We ran DFT (r2SCAN) on Y2CuGe (Amm2) and found that its E_f is -0.66 eV per atom.